Computed values

According to r²SCAN+rVV10, the reaction O-H* + TaCl5 → O-TaCl4* + HCl on amorphous SiO2 with 4.1 OH per nm² (1.45 nm² cell) (remark: one patch of a glass that a learned potential made; the saddle may be that of another motion; the slab has a lower form) has a H–Cl separation at the saddle point for the bond that forms of 1.29 Å, a Ta–O separation at the saddle point for the bond that forms of 1.92 Å, a dTS(O–H) of the bond cleaved in the reaction of 2.29 Å, a dTS(Ta–Cl) of the bond cleaved in the reaction of 4.30 Å, a TS imaginary frequency (lower bound) of 164 1/cm and a zero-point energy correction to the transition-state energy relative to the separated reactants of -0.12 eV.
According to r²SCAN+rVV10, the reaction O-H* + ZrCl4 → O-ZrCl3* + HCl (first ligand exchange) on (OH + H)/Si(100)-(2×1) at one pair per dimer with all OH along the same edge of the row (1.18 nm² cell) has a saddle-point distance R(H···Cl) of the bond formed in the reaction of 1.35 Å, a saddle-point distance R(Zr···O) of the bond formed in the reaction of 2.06 Å, a TS bond length of the scissile O-H bond of 1.62 Å and a TS bond length of the scissile Zr-Cl bond of 2.78 Å.